BaIn2Te4 (Cccm) | r2SCAN's bands fitted to HSE06's (with spin-orbit coupling) | band gap used in the calculation (HSE06 with spin-orbit coupling) 1.40 eV
diyttrium tritelluride (Y2Te3) (Fddd) | r2SCAN's bands fitted to HSE06's (with spin-orbit coupling) | band gap used in the calculation (HSE06 with spin-orbit coupling) 0.85 eV
zinc orthosilicate-III | r2SCAN's bands fitted to HSE06's (with spin-orbit coupling) | band gap used in the calculation (HSE06 with spin-orbit coupling) 4.66 eV
BaTa8O14 (Pbam) | r2SCAN's bands fitted to HSE06's (with spin-orbit coupling) | band gap used in the calculation (HSE06 with spin-orbit coupling) 0.99 eV
LiHgI3 (Cmc21) | r2SCAN's bands fitted to HSE06's (with spin-orbit coupling) | band gap used in the calculation (HSE06 with spin-orbit coupling) 2.36 eV
Zn2Te3O8 (C2/c) | r2SCAN's bands fitted to HSE06's (with spin-orbit coupling) | band gap used in the calculation (HSE06 with spin-orbit coupling) 4.80 eV
MgBeSi2P4 (I-4) | r2SCAN's bands fitted to HSE06's (with spin-orbit coupling) | band gap used in the calculation (HSE06 with spin-orbit coupling) 1.95 eV
PbSb2Te4 (R-3m) | r2SCAN's bands fitted to HSE06's (with spin-orbit coupling) | band gap used in the calculation (HSE06 with spin-orbit coupling) 0.09 eV